Compound  Symmetry  Case  lab value  Theory  Result
trigonal Al2CdGeO6  P-3m1  constrained to the ZnAl2GeO6 lattice  -  HSE06+D3(BJ)  calculated E_g^dir 0.781 eV
3R-NbS2  R3m  2 GPa  NbS2 (phase not stated) at ambient pressure: band gap 0 eV (a metal, no gap)  HSE06+D3(BJ)  calculated VBM–CBM gap 0.00 eV